PET-OMat-S+D3(BJ) (machine-learned potential) run on Ga2AlPAs2 in Imm2, orthorhombic (remark: without LO-TO splitting) finished: highest phonon wavenumber at q = 0 (without LO–TO splitting) = 425 cm⁻¹
GGA-PBEsol run on Fe2NF in R3m finished: mean atomic volume = 10.8 A^3/atom
EAM (force field) run on intermetallic Fe2PtNi5 in Pmmm, orthorhombic finished: mean atomic volume = 11.3 A^3/atom
PET-OMat-S (machine-learned potential) run on CoNi7SiGe7 in Cm, monoclinic finished: mean atomic volume = 13.4 A^3/atom
MACE-MPA-0 (machine-learned potential) run on MgSnCSe in R3m, rhombohedral, [11-20] axis strained by -2.4%, remaining dimensions unchanged finished: lowest Γ-point phonon frequency excluding acoustic modes (imaginary reported as negative) = 87.85 cm⁻¹
GGA-PBE run on TiWNi4 in C2/m, +2% biaxial strain in the (010) plane, other dimensions held finished: mean distance to the closest neighbouring atom = 2.592 Å, minimum first-shell coordination distance d_min of W = 2.606 Å, maximum distance from W to its first-shell neighbors = 2.749 Å
r²SCAN+D3(BJ)-ATM run on hexagonal lanthanum sesquioxide in P-3m1, trigonal, uniaxial strain ε = -2% along [1-100] (remark: doubtful) finished: m_e* = 1.51 mₑ
GGA-PBE run on Mn2FeO3 in P2/m, -0.75% biaxial strain in the (001) plane finished: magnetic moment per atom = 2.20 μB per atom